Rb2Pt3S4 (space group Fmmm) was studied in revPBE, where its theoretical max. energy gap near E_F equals 1.448 eV and its theoretical highest occupied to lowest unoccupied eigenvalue gap equals 1.448 eV. Within PBEsol, germanium replacing aluminum (site 1 of 3) in ordered In0.5Al1.5O3 (space group R3) (1 out of 12) is found to have a theoretical max. energy gap near E_F of 3.233 eV and a theoretical highest occupied to lowest unoccupied eigenvalue gap of 0.000 eV. A neutral arsenic-site vacancy in BaZnAsF (space group P4/nmm) (32-atom host supercell) was studied in r2SCAN, where its theoretical max. energy gap near E_F equals 0.845 eV and its theoretical highest occupied to lowest unoccupied eigenvalue gap equals 0.000 eV. In substituting for Ge in rutile GeO2 (space group P42/mnm) (25% In) was studied in r2SCAN, where its theoretical max. energy gap near E_F equals 1.965 eV and its theoretical highest occupied to lowest unoccupied eigenvalue gap equals 0.000 eV. As measured, undoped GeO2 (rutile, P42/mnm) has a band gap of 4.68 eV.